Compound; Symmetry; System; Theory; Remark; Result
WC (tungsten carbide); P-6m2; Li impurity, Δμi ≤ 0 and vacancy E_f ≥ 0 as the only bounds on the rich limits, no limits from other compounds; RPBE on r²SCAN geometries; not checked against measurements; "activation energy for interstitial diffusion at equilibrium under W-rich conditions, referenced to the most stable site 4.94 eV; activation energy for interstitial diffusion at equilibrium under C-rich conditions, referenced to the most stable site 4.94 eV"
CoSi2; Fm-3m; dissolved Li, rich limits set by the pure elements or spontaneous vacancies, ignoring other compounds; RPBE on r²SCAN geometries; not checked against measurements; "activation energy for interstitial diffusion at equilibrium under Co-rich conditions, referenced to the most stable site 2.41 eV; activation energy for interstitial diffusion at equilibrium under Si-rich conditions, referenced to the most stable site 2.41 eV"
Ta2C (tantalum carbide); P-3m1; Ni impurity, Δμi ≤ 0 and vacancy E_f ≥ 0 as the only bounds on the rich limits, no limits from other compounds; RPBE on r²SCAN geometries; not checked against measurements; "activation energy for interstitial diffusion at equilibrium under Ta-rich conditions, referenced to the most stable site 3.50 eV; activation energy for interstitial diffusion at equilibrium under C-rich conditions, referenced to the most stable site 4.49 eV"
Nb2N (niobium nitride); P-31m; Ni impurity, Δμi ≤ 0 and vacancy E_f ≥ 0 as the only bounds on the rich limits, no limits from other compounds; RPBE on r²SCAN geometries; not checked against measurements; "activation energy for interstitial diffusion at equilibrium under Nb-rich conditions, referenced to the most stable site 2.40 eV; activation energy for interstitial diffusion at equilibrium under N-rich conditions, referenced to the most stable site 3.62 eV"
NbN (niobium nitride); P-6m2; Ru impurity, Δμi ≤ 0 and vacancy E_f ≥ 0 as the only bounds on the rich limits, no limits from other compounds; PBEsol on r²SCAN geometries; not checked against measurements; "activation energy for interstitial diffusion at equilibrium under Nb-rich conditions, referenced to the most stable site 8.45 eV; activation energy for interstitial diffusion at equilibrium under N-rich conditions, referenced to the most stable site 11.12 eV"
TaN (tantalum nitride); P-6m2; Mo impurity, Δμi ≤ 0 and vacancy E_f ≥ 0 as the only bounds on the rich limits, no limits from other compounds; RPBE on r²SCAN geometries; "not checked against measurements; a lower, disordered structure isn't counted; this route is in doubt"; "activation energy for interstitial diffusion at equilibrium under Ta-rich conditions, referenced to the most stable site 13.51 eV; activation energy for interstitial diffusion at equilibrium under N-rich conditions, referenced to the most stable site 15.40 eV"
WSi2 (tungsten silicide); I4/mmm; Li impurity, Δμi ≤ 0 and vacancy E_f ≥ 0 as the only bounds on the rich limits, no limits from other compounds; r2SCAN; "not checked against measurements; may not be converged with the cell's size; this route is in doubt"; "activation energy for interstitial diffusion at equilibrium under W-rich conditions, referenced to the most stable site 5.70 eV; activation energy for interstitial diffusion at equilibrium under Si-rich conditions, referenced to the most stable site 5.23 eV"
TaC; Fm-3m; dissolved Co, rich limits set by the pure elements or spontaneous vacancies, ignoring other compounds; optB86b-vdW on r²SCAN geometries; not checked against measurements; "activation energy for interstitial diffusion at equilibrium under Ta-rich conditions, referenced to the most stable site 4.74 eV; activation energy for interstitial diffusion at equilibrium under C-rich conditions, referenced to the most stable site 4.85 eV"